DFT results

Q: What does rev-vdW-DF2 give for the reaction MoO2F* → MoO2* + F* on Mo(111) (remark: the saddle has no imaginary mode on a rigid slab)?
A: The Mo-F distance in the transition state (breaking bond) is 3.32 Å, the net Bader charge on the adsorbate in the transition state is -2.08 e and the zero-point correction to the forward barrier is -0.02 eV.

Q: What does r2SCAN+rVV10 give for Sc:Hf0.5Zr0.5O2, monoclinic P21/c, with Sc on 6.25% of cation sites, compensating V_O on 1.56% and uncompensated V_O on 3.12% of O sites (stress-free, one quasi-random Hf15Zr15Sc2O61 cell) (remark: not checked against measurements)?
A: The Hill bulk modulus is 169 GPa and the Hill shear modulus is 91 GPa.

Q: What does hybrid DFT (HSE06) give for O interstitial in amorphous In-Ga-Zn-O (In:Ga:Zn = 1:4:1) (at a site where it rests at charge 0 as a peroxide ion, with O bonded to In at 2.19 Å, In at 2.19 Å, and O bonded to Ga at 1.87 Å, In at 2.27 Å, Fermi level at the conduction band minimum, against ½O2) (remark: a learned potential made the glass; not checked against measurements, and a related check on crystals missed; one site in one model)?
A: The formation energy (charge 0) is 0.44 eV.

Q: What does r2SCAN+rVV10 give for the reaction O-H* + RuO4 → O-RuO3(OH)* at a full inhibitor layer of methanesulfonic acid (bound by MeSO3H + OH* → CH3SO3* + H2O; 3.4 per nm²) on amorphous SiO2 with 4.1 OH per nm² (1.45 nm² cell) (remark: one patch of a glass that a learned potential made; the slab has a lower form)?
A: The Bader charge of the reacting H atom at the transition state is 0.66 e and the Bader charge of the reacting Ru atom at the transition state is 2.41 e.

Q: What does DFT (r2SCAN) give for an Ir interstitial defect in corundum (Al2O3) (charge -1, atom: Al with 5 O at 1.75 to 2.25 Å and 1 Ir at 2.20 Å, 2.2 Å from the defect)?
A: The Bader charge of Al (ground state) is 2.43 e and the change in the Bader charge of Al (from the perfect crystal) is -0.08 e.

Task: estimate the DFT (r2SCAN) result for an In atom (bonded to 6 O; 2.79 Å from the defect) at interstitial H (charge -1; as H on metal; nearest metals In at 1.9 Å, In at 2.0 Å, In at 2.8 Å, In at 3.1 Å and In at 3.4 Å) in amorphous In-Ga-Zn oxide (In:Ga:Zn = 2:2:1) (remark: such values missed their lab check, which had only other elements; a learned potential made the glass; usually not the lowest form at this charge).
Answer: quadrupole coupling C_Q of ¹¹⁵In 99 MHz and field-gradient asymmetry η 0.83

Q: What does DFT (r2SCAN) give for a Zn atom (bonded to 4 O; 2.70 Å from the defect) at interstitial H (charge -1; as H on metal; nearest metals Zn at 1.7 Å, In at 1.8 Å, Zn at 2.7 Å, Zn at 2.8 Å and Zn at 2.8 Å) in amorphous In-Zn mixed oxide with a molar In-to-Zn ratio of 1:1 (remark: not checked against measurements; a learned potential made the glass; usually not the lowest form at this charge; without the cell's charged background, about 0.2 eV higher per unit of positive charge; with the core hole its sign may differ)?
A: The initial-state Zn 1s binding-energy shift (relative to its element's mean in the defect-free film) is 0.71 eV and the initial-state Zn 1s binding-energy shift (relative to the same atom without the defect) is -0.03 eV.

Task: estimate the PBE0-D3(BJ) result for the gas-phase reaction ReCl3 → ReCl2 + Cl (remark: a ground state's spin is unsure).
Answer: Re-Cl distance to the leaving ligand in the reactant 2.242 Å, total Wiberg-Mayer bond order to the leaving ligand 0.95, relaxed force constant of the bond that breaks 241 N/m, Bader charge on the leaving ligand in the reactant -0.47 e and electronic dissociation energy to unrelaxed fragments 355 kJ/mol

Q: What does r2SCAN ΔSCF on r2SCAN+rVV10 geometries give for a Ru atom (in HO4Ru; bonded to 4 O) of reacted RuO4 (turned into HO4Ru (with H from the slab, on Ru)) on Ru(0001), with a full layer of H in fcc hollows (coverage 0.99 per nm²) (remark: its lab check passed, but had no case like this; other products may be lower; less sure for a transition metal in a compound)?
A: The core-level Ru 3d5/2 binding energy (from the Fermi level, calibrated to one measured line) is 282.83 eV, the core-level Ru 3d5/2 binding-energy shift (relative to the substrate's own line) is 2.84 eV, the initial-state part of the Ru 3d5/2 shift (relative to the substrate's own line) is 2.76 eV and the final-state (screening) part of the Ru 3d5/2 shift (relative to the substrate's own line) is 0.08 eV.

Q: What does DFT (PBEsol) give for the band of the rock of SiH2 bonded to two Si (the higher in wavenumber of 2 such; one mode per cell) at the reacting site before the step H* + H* → H2(g) (with both atoms from the first of two neighbouring top atoms that aren't dimerised (SiH-H and SiH-H); each site atom also has an outer H) on H:Si(001)-2×1 (2.4 nm² cell) (remark: not checked against measurements; less sure, as it couples to atoms that were held)?
A: The infrared intensity (per cell, field normal to the surface) is 0.1 km/mol.

Q: What does RPBE//rev-vdW-DF2 give for NCCHO(ads) → CHCN(ads) + O(ads) on the Cu(111) surface (remark: not checked against measurements)?
A: The reaction energy (each species adsorbed separately) is 0.34 eV.

Q: What does DD-r2SCAN give for N incorporated on the O sublattice in bixbyite In2O3 (in its lowest form at each charge) (remark: the supercell may bias an open shell's anisotropy; not checked against measurements)?
A: The lowest principal value of the elastic dipole (positive if it expands the crystal) (charge 0) is 1.8 eV, the middle principal value of the elastic dipole (positive if it expands the crystal) (charge 0) is 2.2 eV and the highest principal value of the elastic dipole (positive if it expands the crystal) (charge 0) is 5.1 eV.

Task: estimate the HSE06-D3(BJ)//r2SCAN+rVV10 result for tetrakis(dimethylamido)hafnium adsorbed on a full inhibitor layer of aniline (bound by aniline + OH* → C6H6N* + H2O; 4.3 per nm²) on a-InGaZnO4 with a surface OH coverage of 6.9 per nm² (1.16 nm² cell) (remark: not checked against measurements; one patch of a glass that a learned potential made; the slab has a lower form).
Answer: molecular adsorption energy (negative if bound) -0.86 eV

Task: estimate the r2SCAN+rVV10 result for O on Se's site in free-standing monolayer 1T-ZrSe2.
Answer: most stable charge with Fermi level in mid gap 0.00 e

Q: What does B2GP-PLYP-D3(BJ)//ωB97X-D3(BJ) give for the gas-phase reaction e + GeHI → GeI + H⁺ + 2e (remark: not checked against measurements)?
A: The thermochemical threshold energy at 0 K is 16.23 eV.

Task: estimate the ωB97X-D3(BJ) result for a ligand-exchange intermediate for Ti(CH3)Cl3(g) + AlH3(g) → TiHCl3(g) + AlH2(CH3)(g) (singlet, with both the old and the new bonds).
Answer: Ti-C distance (bond that the reaction breaks) 2.22 Å, Ti-C Mayer bond order (bond that the reaction breaks) 0.74, Al-H distance (bond that the reaction breaks) 1.65 Å, Al-H Mayer bond order (bond that the reaction breaks) 0.46, Ti-H distance (bond that the reaction forms) 1.83 Å and Ti-H Mayer bond order (bond that the reaction forms) 0.47

Task: estimate the scalar-relativistic r2SCAN result for an isolated neutral Sr–Tc atom pair (lowest electronic state found, relative to the separate atoms) (remark: not checked against measurements).
Answer: interaction energy (0.7 Å apart) 801.9 eV, interaction energy (0.8 Å apart) 497.7 eV and interaction energy (0.9 Å apart) 309.2 eV

Task: estimate the DFT (r2SCAN) result for a Zn atom (neighbours O at 1.85, 1.89 and 1.92 Å; nearest metal Zn at 2.77 Å; 2.44 Å from the defect) at an O vacancy (charge +2; the missing O was bonded to 1 In and 3 Zn; nearest metals Zn at 2.4 Å, Zn at 2.4 Å, Zn at 2.4 Å, In at 2.6 Å and Zn at 3.1 Å) in amorphous phase of In-Ga-Zn-O with 1:1:4 cation stoichiometry (remark: not checked against measurements; a learned potential made the glass; includes a lasting rearrangement of the glass; without the cell's charged background, about 0.2 eV higher per unit of positive charge; with the core hole its sign may differ).
Answer: initial-state Zn 1s binding-energy shift (relative to its element's mean in the defect-free film) 0.89 eV and initial-state Zn 1s binding-energy shift (relative to the same atom without the defect) 1.24 eV

Q: What does DFT (PBEsol) give for the band of the scissor of NH2 bonded to two Hf (4 modes per cell) on aminated monoclinic HfO2(001), with 3.8 bridging NH2 and 3.8 bridging OH per nm² (1.1 nm² cell) (remark: not checked against measurements)?
A: The infrared intensity (per cell, field normal to the surface) is 91 km/mol.

Q: What does DD-r2SCAN give for B on Si's site next to B on Si's site in 4H-SiC (space group P63mc) (in its lowest form at each charge) (remark: the pair may not be bound; not checked against measurements)?
A: The lowest principal value of the elastic dipole (positive if it expands the crystal) (charge -2, Fermi level at the valence band top) is -20.3 eV, the middle principal value of the elastic dipole (positive if it expands the crystal) (charge -2, Fermi level at the valence band top) is -19.8 eV and the highest principal value of the elastic dipole (positive if it expands the crystal) (charge -2, Fermi level at the valence band top) is -11.2 eV.

Q: What does transition-state theory on r2SCAN+rVV10 give for bis(ethylcyclopentadienyl)ruthenium adsorbed on a full inhibitor layer of pivalic acid (bound by tBuCOOH → C5H9O2* + ½ H2; 3.9 per nm²), less one molecule per cell, on bare TiN(100) (1.78 nm² cell, gas at 10 Pa) (remark: not checked against measurements; its electronic state is in doubt; with estimated vibrations)?
A: The log10 of the equilibrium fractional coverage by the intact molecule, ignoring reactions (250 °C) is -9.2.

Task: estimate the r2SCAN-D4//ωB97X-D3(BJ) result for the F⁻ + GeF2⁺ ion-pair channel of gas-phase GeF3 under electron impact (remark: not checked against measurements).
Answer: thermochemical threshold energy at 0 K 11.14 eV

Task: estimate the DFT (LDA) result for a periodic (101) heterostructure of rutile-structured TiO2 and SnO2 (1 and 1 cation planes in turn, stress-free, space group Pc, the ideal rutile cell's axes, single domain at 0 K and fixed strain) (remark: the same calculation in r2SCAN+rVV10 missed its lab check; the cell is polar, so this may be a frozen ferroelectric's response; undoped rutile TiO2 comes out much too soft).
Answer: mean static permittivity 48.9, static permittivity normal to the layers 23.5, static permittivity along a 49.5, static permittivity along b 64.5 and static permittivity along c 32.6

Q: What does transition-state theory with Eckart tunneling on r2SCAN-D4//ωB97X-D3(BJ) give for the gas-phase protolysis CoCp2 + HCOOH → Co(HCOO)Cp + CpH (remark: the same calculation in ωB97M-V missed its lab check on rates; part of the path wasn't followed, so the barrier may be higher; needs a change of spin, so may be far slower)?
A: The log10 of the rate constant in cm³ molecule⁻¹ s⁻¹ (100 °C, quartet path, high-pressure limit) is -22.8, the log10 of the rate constant in cm³ molecule⁻¹ s⁻¹ (200 °C, quartet path, high-pressure limit) is -20.8, the log10 of the rate constant in cm³ molecule⁻¹ s⁻¹ (300 °C, quartet path, high-pressure limit) is -19.4 and the log10 of the rate constant in cm³ molecule⁻¹ s⁻¹ (400 °C, quartet path, high-pressure limit) is -18.4.